[DFT (r2SCAN)] hafnium zirconate [P2₁], Pb_{Zr}, an ordered alloy: lead Bader net charge at a total defect charge of 0 = 2.22 e, lead Bader net charge at a total defect charge of -2 = 1.43 e